Formula, System, Functional, Remark, Gibbs energy change at 25 °C on going from the structure at the foot of the ωB97M-V barrier to the one at its top [kJ mol⁻¹]
the aqueous oxidation of the Ge-Ge bond of Ge(GeH3)2(OH)-GeH3 (a cluster model of germanium) by H2O2 with HF, "3 further explicit waters, etchant at 1 mol/L, its parts already together, multistep oxidation", B3LYP-D4/C-PCM, this method missed its lab check; ωB97M-V's barriers for Ge and SiGe are far above those from measured etch rates, 112.6
"aqueous oxidation of the Si-Si bond of SiH-Si at a corner of a ten-atom cage cut from silicon and capped with H, as on a (111) face (a cluster model of silicon) by H2O2 with F⁻", "3 additional explicit water molecules, 1 M preassociated etchant, stepwise oxidation", B3LYP-D4/C-PCM, this method missed its lab check, 105.5
the aqueous cleavage of the Sn-O bond of Sn(OH)-OSnOH (a cluster model of SnO) by HF with H3O⁺, "3 further explicit waters, etchant at 1 mol/L, its parts already together, a path on which the metal first binds the new group", B3LYP-D4/C-PCM, "this method missed its lab check; rough, as its top isn't a saddle; the metal has fewer neighbors than in many solids, so may react far more easily than its film; the metal may hold too few waters; ωB97M-V's barriers on metals are below measured ones; forms with a further bridge, which can be much lower, were left out", 45.0
H₃O⁺-promoted hydrolysis of the Si–F bond of Si(OH)₃-F in aqueous acid, "associative attack at 1 molar etchant, with 4 more water molecules included explicitly", B3LYP-D4/C-PCM, "this method missed its lab check; probably too high, as the hydronium must stay beside the bond", 84.3
H₃PO₄-assisted hydrolysis of the Si–O bond in Si(CH₃)₂F-OSiH₃ (a low-k organosilicate cluster model) in aqueous solution, "associative attack at 1 molar etchant, with 3 more water molecules included explicitly", B3LYP-D4/C-PCM, this method missed its lab check, 92.8
aqueous-phase Si–O bond scission by HF + H₃O⁺ in the SiGe model cluster SiH(GeH₃)₂-OH, "associative mechanism, 3 additional explicit waters, preformed etchant complex at 1 mol/L", B3LYP-D4/C-PCM, this method missed its lab check, 49.3
neutral Si–N hydrolysis of Si(NH₂)₃-NH₂ (Si3N4 cluster model) in water, "1 further explicit water, in pure water, associative path", B3LYP-D4/C-PCM, this method missed its lab check; ωB97M-V's Si-N barriers are far below those from measured etch rates, 92.4
Ge-Ge bond oxidation by aqueous Br₂ in wet etching of germanium (modeled as a GeH₂(GeH₃)-GeH₃ cluster), "single-step oxidation in 1 M etchant, 3 extra water molecules treated explicitly", B3LYP-D4/C-PCM, this method missed its lab check; ωB97M-V's barriers for Ge and SiGe are far above those from measured etch rates, 73.9
aqueous Sn-O scission with OH⁻ as the etching species (SnF₃-OSn(OH)₃ cluster for SnO₂), "with 3 extra water molecules treated explicitly, 1 mol L⁻¹ etchant, via hydrolysis", B3LYP-D4/C-PCM, "this method missed its lab check; the metal has fewer neighbors than in many solids, so may react far more easily than its film; the metal may hold too few waters; ωB97M-V's barriers on metals are below measured ones; forms with a further bridge, which can be much lower, were left out", 75.6
hydrolysis of the Sn–O bond in the SnO cluster model Sn(OH)-OSnOH by H2O in aqueous solution, "model with 3 extra explicit waters, bond hydrolysis in pure water", B3LYP-D4/C-PCM, "this method missed its lab check; rough, as its top isn't a saddle; the metal has fewer neighbors than in many solids, so may react far more easily than its film; the metal may hold too few waters; ωB97M-V's barriers on metals are below measured ones; forms with a further bridge, which can be much lower, were left out", 25.6
the aqueous cleavage of the Sc-O bond of Sc(OH)2(H2O)-OSi(OH)3 (a cluster model of a silicate of Sc) by H3PO4, "3 further explicit waters, etchant at 1 mol/L, a path on which the metal first binds the new group", B3LYP-D4/C-PCM, "this method missed its lab check; the metal has fewer neighbors than in many solids, so may react far more easily than its film; the metal may hold too few waters; ωB97M-V's barriers on metals are below measured ones; forms with a further bridge, which can be much lower, were left out", 54.3
aqueous etch step in which water breaks the Si-O bond of the Ti-silicate cluster SiF₃-OTi(OH)₃ with the aid of H₃PO₄, "associative attack at 1 molar etchant, with 3 more water molecules included explicitly", B3LYP-D4/C-PCM, "this method missed its lab check; the metal has fewer neighbors than in many solids, so may react far more easily than its film; the metal may hold too few waters; forms with a further bridge, which can be much lower, were left out", 61.0
"cleavage of the Si–Sb bond between SiF₃ and SbH₂ by HF₂⁻ (aq), cluster model of antimony-doped Si", "associative attack at 1 molar etchant, with 3 more water molecules included explicitly", B3LYP-D4/C-PCM, this method missed its lab check, 33.6
"aqueous cleavage of the Si-Ge bond of SiH2-Ge on an edge of a ten-atom cage cut from silicon and capped with H, as on a (100) face, with Si elsewhere (a cluster model of SiGe) by F⁻", "associative attack at 1 molar etchant, with 3 more water molecules included explicitly", B3LYP-D4/C-PCM, this method missed its lab check; ωB97M-V's barriers for Ge and SiGe are far above those from measured etch rates, 109.1
B-O bond cleavage in the borosilicate glass cluster model B(OH)F-OSi(OH)₃ by HF together with HCl in aqueous solution, "associative mechanism, 3 additional explicit waters, preformed etchant complex at 1 mol/L", B3LYP-D4/C-PCM, "this method missed its lab check; rough, as its top isn't a saddle", 36.3
aqueous Ge-O scission with OH⁻ as the etching species (Ge(OH)-OGeOH cluster for GeO), "associative attack at 1 molar etchant, with 3 more water molecules included explicitly", B3LYP-D4/C-PCM, this method missed its lab check, 70.7
aqueous cleavage of the Si-O bond of SiH(SiH3)2-OH (a cluster model of silicon) by water (helped by H3PO4), "associative attack at 1 molar etchant, with 3 more water molecules included explicitly", B3LYP-D4/C-PCM, this method missed its lab check, 59.1
"H₂O₂/NH₃ oxidation of the Ge-Ge bond in GeH(GeH₃)₂-GeH₃, a cluster model of germanium, in water", one-step oxidation by 1 molar preassociated etchant with 3 added explicit waters, B3LYP-D4/C-PCM, this method missed its lab check; ωB97M-V's barriers for Ge and SiGe are far above those from measured etch rates, 131.2
"reaction Si(OSiH₃)₃-OSiH₃ + HF + H₃PO₄ (aq, Si-O cleavage, SiO₂ cluster model)", "associative mechanism, 3 additional explicit waters, preformed etchant complex at 1 mol/L", B3LYP-D4/C-PCM, this method missed its lab check, 76.8
HF attack on a SiF₃-OSiH₃ cluster representing SiO₂ with Si–O bond rupture in aqueous medium, "associative attack at 1 molar etchant, with 6 more water molecules included explicitly", B3LYP-D4/C-PCM, "this method missed its lab check; rough, as its top isn't a saddle", 33.8
F⁻ attack on a Ge(OH)-OGeOH cluster representing GeO with Ge–O bond rupture in aqueous medium, "associative attack at 1 molar etchant, with 3 more water molecules included explicitly", B3LYP-D4/C-PCM, this method missed its lab check; counts from a minimum that may not be reached, 57.3
"acidic Hf–O hydrolysis (cluster: Hf(OH)₃-OHf(OH)₃, model for: HfO₂, etchant: aq. H₃O⁺)", "with 6 extra water molecules treated explicitly, 1 mol L⁻¹ etchant, via hydrolysis", B3LYP-D4/C-PCM, "this method missed its lab check; the metal has fewer neighbors than in many solids, so may react far more easily than its film; the metal may hold too few waters; ωB97M-V's barriers on metals are below measured ones; forms with a further bridge, which can be much lower, were left out", 72.3
H₃PO₄ attack on a SnF₃-OSn(OH)₃ cluster representing SnO₂ with Sn–O bond rupture in aqueous medium, "3 additional explicit H₂O, etchant at 1 mol L⁻¹, path starting with binding of the new group at the metal center", B3LYP-D4/C-PCM, "this method missed its lab check; rough, as its top isn't a saddle; the metal has fewer neighbors than in many solids, so may react far more easily than its film; the metal may hold too few waters; ωB97M-V's barriers on metals are below measured ones; forms with a further bridge, which can be much lower, were left out", 68.6